Computed values

Compound, Functional, Remark, Thermochemical threshold energy at 0 K [eV]
electron-induced dipolar dissociation of gaseous HfCl3(OSiH3) into Cl⁻ and HfCl2(OSiH3)⁺, ωB97M-V//ωB97X-D3(BJ), not checked against measurements, 8.98
the gas-phase dissociative electron attachment e⁻ + BMe2(NHtBu) → BMe2⁻ + NHtBu, ωB97M-V//ωB97X-D3(BJ), not checked against measurements, 5.51
gas-phase dissociative electron attachment e⁻ + CoMe(CO)3 → CoMe(CO)2⁻ + CO, ωB97M-V//ωB97X-D3(BJ), not checked against measurements; the double hybrid and the other functionals disagree; a ground state's spin is unsure; spin-contaminated, -0.31
gas-phase dissociative electron attachment e⁻ + SiHMe2Cl → SiHMe2 + Cl⁻, PBE0-D3(BJ)//ωB97X-D3(BJ), not checked against measurements, 1.32
gas-phase dissociative ionization e⁻ + Ni(EtCp) → Ni⁺ + EtCp + 2 e⁻, CCSD(T)//ωB97X-D3(BJ), not checked against measurements; a large triples correction, 10.80
loss of Br⁻ from RuClBr2 on gas-phase electron attachment to leave neutral RuClBr, B2GP-PLYP-D3(BJ)//ωB97X-D3(BJ), not checked against measurements, -1.18
gas-phase EI fragmentation pathway ScH2(NH2) + e⁻ → [ScH2]⁺ + NH2 + 2e⁻, ωB97M-V//ωB97X-D3(BJ), not checked against measurements; a ground state's spin is unsure, 11.04
gas-phase dissociative electron attachment e⁻ + InMe2(GeH3) → InMe2 + GeH3⁻, r2SCAN-D4//ωB97X-D3(BJ), not checked against measurements, 0.89